Computed values

GaLaSeS (Pm) | MACE-MPA-0 (machine-learned potential) | lowest ω_opt(Γ) (< 0 if imaginary): 82.50 cm^-1
Pd7Li (Fm-3m) | MACE-MPA-0 (machine-learned potential) | lowest ω_opt(Γ) (< 0 if imaginary): 75.20 cm^-1
Ca2Co3Au (R-3m), -1% biaxial strain in the (10-10) plane | DFT-PBEsol | lowest ω_opt(Γ) (< 0 if imaginary): 115.4 cm^-1
BiHgCsF₆ (P3) | DFT-r2SCAN | lowest ω_opt(Γ) (< 0 if imaginary): 49.38 cm^-1 | average electronic part of the relative permittivity: 3.167 | directionally averaged long-wavelength refractive index: 1.780 | optical anisotropy Δn (ne − no): 0.084
B5N2P2As (I-4m2) | PET-OMat-S (machine-learned potential) | lowest ω_opt(Γ) (< 0 if imaginary): 164.1 cm^-1
InAlO₂Cl₂ (Pmm2) | HSE06+D3 | lowest ω_opt(Γ) (< 0 if imaginary): 76.77 cm^-1
SnCuPd₂ (I4/mmm), (010)-plane biaxial strain: -3% | DFT-HSE06 | lowest ω_opt(Γ) (< 0 if imaginary): 96.46 cm^-1
AgI (P-3m1) | r²SCAN+D3(BJ) | lowest ω_opt(Γ) (< 0 if imaginary): 34.51 cm^-1
InNa₄I₅ (Immm), cell parameters taken from Na₄AgI₅ | DFT-r2SCAN | lowest ω_opt(Γ) (< 0 if imaginary): 24.34 cm^-1
Si₃Ge₂Sn (I-4m2) | DFT-r2SCAN | lowest ω_opt(Γ) (< 0 if imaginary): 68.10 cm^-1 | average lattice thermal conductivity at 300 K: 30.30 W m⁻¹ K⁻¹ | lattice thermal conductivity perpendicular to the c axis at 300 K: 35.39 W m⁻¹ K⁻¹ | lattice thermal conductivity (κxx + κyy + κzz)/3 at 300 K with one isotope per element: 33.69 W m⁻¹ K⁻¹
ZrMgNa₂S₄ (P2/m), cell parameters taken from Na₂MgZrSe₄ | DFT-PBEsol | lowest ω_opt(Γ) (< 0 if imaginary): 38.87 cm^-1 | average electronic part of the relative permittivity: 5.980 | directionally averaged long-wavelength refractive index: 2.445
BaGaGeF (P4/nmm) | SevenNet-0 (machine-learned potential) | lowest ω_opt(Γ) (< 0 if imaginary): 38.89 cm^-1